Ga2AlN3 (space group P3m1), neutral Ga vacancy (site 1 of 4), 48-atom cell, from the pure elements by WC (remark: doubtful: it includes the strain energy of another functional's geometry) => defect formation enthalpy ΔHf 7.68 eV
W2Se3Te (space group P3m1), neutral Se monovacancy (V_Se) (site 2 of 3), vs. pure elements, 24 atoms/cell by GGA-PBE (remark: doubtful: it includes the strain energy of another functional's geometry) => defect formation enthalpy ΔHf 2.91 eV